Simulation summary

compound & theory & trap depth E_t for the first electron [eV] & correlation energy (U) [eV] & binding energy E_b [eV] \\
\hline
defect complex of a threefold-coordinated vacancy with adjacent niobium and strontium impurities in HfO2 at Δμ(O) = −3 eV & r2SCAN (Freysoldt) & 1.86 & 0.527 & 2.25 \\